Simulation summary

ScNi6C2TeS [Pm] / LDA / DOS within ~0.4 eV of EF: 0.529 states/eV per atom
In4AlP3Sb2 [R3m], (010) surface, 6.4 Å film / PBE / ionization potential (IP): 4.91 eV